First-principles data

CuCo2S4 (Fd-3m), Si substituting for Co, 12.5% Si / DFT-LDA / DOS within ~0.4 eV of EF: 0.487 states/eV per atom
TaMo, (010) film, about 9 Å thick ({110} on the underlying cubic axes) / DFT (PBEsol) / work function φ: 4.74 eV
Al2Ru4NbTi (#166) / DFT (PBE) / DOS within ~0.2 eV of EF: 0.545 states/eV per atom
ZnCu (10-10) (#166), film thickness 3.8 Å / DFT (PBEsol) / surface energy σ: 1.36 J m⁻²
WTa2C3 (#11), neutral point defect W_Ta (site 2 of 2), 24-atom supercell / DFT (PBE) / DOS within ~0.4 eV of EF: 0.393 states/eV per atom
C40 niobium disilicide (0001) (#180), film thickness 8.8 Å / DFT (PBE) / DOS within ~0.2 eV of EF: 0.759 states/eV per atom
CdAu3 (#221), neutral point defect O_i, supercell of 32 atoms, under cadmium-rich conditions / DFT (PBE) (remark: doubtful) / formation energy E_f: 0.53 eV
NiWO4 (P2/c), neutral Ni vacancy, 24-atom cell / DFT (r2SCAN) (remark: not the ground state) / cell spin magnetic moment: 4 μB / largest atomic spin magnetic moment: 1.423 μB
ZnCdS2 (#156) / DFT (PBEsol) / heat of formation: -0.69 eV atom⁻¹
trigonal selenium (#154) / r2SCAN+D3(BJ) (remark: doubtful) / length of lattice vector a: 4.317 angstrom; vs measured: a = 4.35, c = 4.96 Å (A8)
MoWSe4 (#187), point defect Fe_Mo, 1-in-4 replacement / rev-vdW-DF2 / length of lattice vector a: 3.305 angstrom / c-axis length: 12.99 angstrom / doped-site bond distance d_avg, averaged over the 6 nearest neighbours: 2.467 angstrom / volumetric strain based on volume per atom: -0.359 %
Ti8C5 (#166), point defect O_C (site 2 of 3), 1-in-20 replacement / AM05 / DOS within ~0.4 eV of EF: 0.467 states/eV per atom
zinc blende titanium carbide, point defect N_C, 25% N substitution / DFT (PBEsol) (remark: doubtful) / cell spin magnetic moment: 0.053 μB / largest atomic spin magnetic moment: 0.007 μB
VSe (P63/mmc) / DFT (PBEsol) (remark: not the ground state) / DOS within ~0.4 eV of EF: 0.997 states/eV per atom / spin polarisation near the Fermi level: 44.61 % / largest atomic spin magnetic moment: 1.761 μB
MnSbS2Br (C2/m), (010) surface, 7.6 Å film / DFT (PBEsol) / net magnetization: 1.00 Bohr magnetons per atom
magnesium carbonate (MgCO3) (#62) / revTPSS / computed E_gap: 4.85 eV